Simulation summary

| formula | symmetry | system | theory | result | lab value |
|---|---|---|---|---|---|
| TiS₃ | #11 | Ni-on-Ti substitution, 1 out of 8 | r2SCAN+rVV10 | lattice constant a 5.020 Å; lattice constant b 3.404 Å; lattice constant c 8.817 Å; mean distance from the doped site to its 8 nearest neighbours 2.584 Å; change in volume per atom 0.563 % | - |
| Ru2Nb2C3 | P-1 | - | r²SCAN | lattice constant a 3.225 Å; lattice constant b 5.215 Å; lattice constant c 5.402 Å; density 8.446 g/cm³; mean distance to the nearest neighbour 2.088 Å; mean distance from Nb to its 5 nearest neighbours 2.237 Å | - |
| B4N3P | Amm2 | C substituting for P, 1 in 8 | r²SCAN | lattice constant a 2.685 Å; lattice constant b 5.488 Å; lattice constant c 7.774 Å; mean distance from the doped site to its 4 nearest neighbours 1.583 Å; change in volume per atom -2.542 % | - |
| Ga₄In₃P₄As₃ | #160 | - | r²SCAN | lattice constant a 4.053 Å; lattice constant c 69.83 Å | - |
| Au₂Nb₃ | #139 | Mn-on-Au substitution, 1 out of 10 | PBEsol | lattice constant a 3.360 Å; lattice constant c 15.17 Å; mean distance from the doped site to its 14 nearest neighbours 2.977 Å; change in volume per atom -0.760 % | - |
| MnRbI₃ | #194 | - | r²SCAN | lattice constant a 8.174 Å; lattice constant c 6.907 Å | - |
| 4H-ZnS | - | Hg-on-Zn substitution (site 2 of 2), 1 out of 16 | r²SCAN | lattice constant a 3.831 Å; lattice constant c 12.55 Å; mean distance from the doped site to its 4 nearest neighbours 2.508 Å; change in volume per atom 1.838 % | - |
| Ta₂Si | #140 | - | r²SCAN | lattice constant a 6.166 Å; lattice constant c 5.053 Å | a = 6.157 Å (tetragonal) |
| NiCo₄Fe₃B₄ | #35 | Zn-on-Fe substitution (next to 4 B, 8 Co, 1 Fe and 2 Ni), 1 out of 9 | r²SCAN | lattice constant a 4.154 Å; lattice constant b 7.215 Å; lattice constant c 7.063 Å; mean distance from the doped site to its 15 nearest neighbours 2.495 Å; change in volume per atom 0.399 % | - |
| AgSnInSe3 | Cmcm | Ge substituting for Sn, 1 in 6 | r²SCAN | lattice constant a 3.935 Å; lattice constant b 14.15 Å; lattice constant c 10.94 Å; mean distance from the doped site to its 6 nearest neighbours 2.803 Å; change in volume per atom -1.016 % | - |
| rhombohedral AlLaO₃ | #167 | Na-on-La substitution, 1 out of 8 | PBEsol | lattice constant a 5.336 Å; lattice constant c 13.04 Å; mean distance from the doped site to its 12 nearest neighbours 2.726 Å; change in volume per atom -0.737 % | - |
| NbAuAl | I4mm | - | r²SCAN | lattice constant a 2.994 Å; lattice constant c 11.08 Å | - |